When a Si atom (bonded to 1 O at 1.68 Å and 3 Si at 2.34 to 2.35 Å; 2.0 Å from the defect's centre; 0.7 Å into the Si from the interface) at a regular Si-Si bond with added H (charge +1; 0.1 Å into the Si from the interface) in a stack of SiO2-covered Si(001) is calculated with PBEsol ΔSCF on HSE06 geometries (remark: atoms' shifts narrowly missed their lab check; one small model of the interface; the passivant doesn't stay bonded at the defect; the named bond stays whole, and another breaks; the frozen core made Si's shifts 12% too large in test molecules), the Si 2p core-level shift relative to the same atom in the defect-free structure is 0.37 eV, the Si 2p core-level shift in the initial-state approximation, with respect to the same atom in the absence of the defect is 0.40 eV and the core-hole screening contribution to the Si 2p shift with respect to the same atom in the absence of the defect is -0.03 eV. We ran HSE06 ΔSCF on a Si atom (bonded to 3 O at 1.59 to 1.73 Å and 1 N at 1.68 Å; 1.8 Å from the defect's centre; 1.4 Å into the amorphous Si4O5N2 from the interface) at an N vacancy (charge +1; 1.9 Å into the amorphous Si4O5N2 from the interface) in a stack of Si4O5N2-covered Si(001) (remark: atoms' shifts narrowly missed their lab check; one small model of the interface; atoms move off their sites; the frozen core made Si's shifts 12% too large in test molecules) and found that its Si 2p core-level shift relative to the same atom in the defect-free structure is 1.50 eV.